First-principles data

We ran r²SCAN on a (01-12)-oriented Co2Al surface (space group P-3m1, No. 164) and found that its adsorption energy of H by r2SCAN is -0.77 eV, its adsorption energy of O by r2SCAN is -1.11 eV and its adsorption energy of H less that of O by r2SCAN is 0.35 eV.
When a (100)-oriented YSi3 surface (space group I4/mmm, No. 139) is calculated with r²SCAN, the work function is 4.31 eV.